Ag2GaAlS4 (I-4) | r2SCAN | volumetric mass density: 4.28 g/cm3 | energy relative to competing phases: 1 meV/atom | cohesive energy of the solid: 3.77 eV per atom